Calculated properties

Crystal; Symmetry; System; Method; Remark; Result
tetragonal MgPd3Au12; P4/mmm; zinc on the palladium site (Zn_Pd) (site 2 of 2), 1 of 6 replaced; optPBE-vdW; -; density of states within about 0.4 eV of the Fermi level 0.333 states/eV per atom
tetragonal NaBTiO4; I-4; strontium on the sodium site (Sr_Na), 1 of 5 replaced; DD-r²SCANH; doubtful; theoretical widest gap near the Fermi level 4.379 eV
1T-VSe2; P-3m1; P substituting for Se, 1 in 18; rVV10; -; "density of states within about 0.4 eV of the Fermi level 0.679 states/eV per atom; spin polarisation near the Fermi level 25.14 %; net spin moment of the cell 6.401 μB; largest spin moment on one atom 0.935 μB"
orthorhombic LaPdSiGe; Amm2; -; r²SCAN+SOC; doubtful: it includes the strain energy of another functional's geometry; energy of formation -0.89 eV/atom
tetragonal YCu2Bi2Te2O4; I4/mmm; neutral vacant bismuth site (Va_Bi), supercell size: 33 atoms; rVV10; -; density of states within about 0.4 eV of the Fermi level 0.431 states/eV per atom
Y6NiBr10; P-1; -; PBEsol; -; "theoretical widest gap near the Fermi level 0.325 eV; theoretical gap between filled and empty levels 0.325 eV"
W2Mo3S4Se6; Cm; sheet, 2 layers; HSE12s; -; theoretical band gap 1.61 eV
monoclinic LiLaAu2Zn2; C2/m; -; PBEsol; -; volume 19.2 Å³/atom
(110)-oriented inverse Heusler Fe2NiGa surface; -; 8.0 Å thick; PBEsol; -; work function 4.86 eV
tetragonal Si4CGe3; I-42m; nitrogen on the carbon site (N_C), 1 of 8 replaced; MS0; doubtful: it includes the strain energy of another functional's geometry; substitution energy 0.12 eV
(110)-oriented monoclinic K3BP2 surface; C2/c; 12.3 Å thick; HISS; -; electron affinity 1.19 eV
monoclinic NiNb2S6; C2/m; neutral niobium self-interstitial (Nb_i), supercell size: 27 atoms; LDA; -; density of states within about 0.4 eV of the Fermi level 0.332 states/eV per atom
orthorhombic CoPd2; Immm; -; PET-OMat-S (machine-learned potential); without LO-TO splitting; top optical phonon 210 cm-1
(110)-oriented cubic DyHg surface; Pm-3m; 7.8 Å thick; PBEsol; -; "mean distance to the nearest neighbour 3.159 Å; distance between the film's outermost nuclei 5.242 Å; shortest distance between two atoms 3.122 Å"
tetragonal VPt12Au3; P4/mmm; neutral vacant platinum site (Va_Pt) (site 2 of 5), 32-atom simulation cell, with respect to the elemental phases; r²SCAN+SOC; doubtful: it includes the strain energy of another functional's geometry; defect formation energy 0.67 eV
(100)-oriented monoclinic MnFeSi2 surface; P2_1; 4.4 Å thick; HSE06; doubtful; work function 4.17 eV
(110)-oriented tetragonal GaAlSb2 surface; I-42d; 13.0 Å thick; PBEsol; -; surface energy 0.61 J/m2
triclinic Ba2PN3; P-1; lead on the barium site (Pb_Ba) (11-fold site), 1 of 12 replaced; r2SCAN; -; substitution energy 2.94 eV
orthorhombic Hf2TiNi4Ge4; Immm; -; r2SCAN; -; "lattice constant a 3.878 Å; lattice constant b 6.413 Å; lattice constant c 12.74 Å"
(10-10)-oriented rhombohedral Sc3IrO surface; R-3c; 5.3 Å thick; r²SCAN+D3(BJ)-ATM; -; density of states within about 0.2 eV of the Fermi level 0.716 states/eV per atom
(110)-oriented tetragonal NiCuAl surface; I4mm; 4.1 Å thick; r2SCAN; -; surface energy 1.64 J/m2
LiNbO3-type ZnGeO3; R3c; -; HSE06; -; mean electron mass 0.26 m_e
trigonal K2NaAg3C6N6; P-31m; neutral sodium-on-silver antisite (Na_Ag), supercell size: 36 atoms; GW (G₀W₀@PBEsol); -; "theoretical widest gap near the Fermi level 4.562 eV; theoretical gap between filled and empty levels 4.562 eV"
Cd2Hg2SiGeSe8; C2; -; HSE06; -; energy of mixing from CdHgGeSe4 and CdHgSiSe4 in the I-4 structure 0.428 meV/atom